Calculated properties

According to ωB97M-V//ωB97X-D3(BJ), the dissociation of SO2Cl⁻ into SO2 and Cl⁻ in the gas phase (remark: not checked against measurements) has a dissociation energy (T = 0 K) of 1.01 eV.
According to r2SCAN, antipolar orthorhombic (Pbca) HfO2 with Ca on 9.38% of the cation sites and compensating vacancies on 4.69% of the O sites (stress-free, one quasi-random Hf29Ca3O61 cell) (remark: not checked against measurements) has a shortest pseudocubic lattice parameter of 5.062 Å, an intermediate edge length of the pseudocubic cell of 5.126 Å and a longest pseudocubic lattice parameter of 5.201 Å.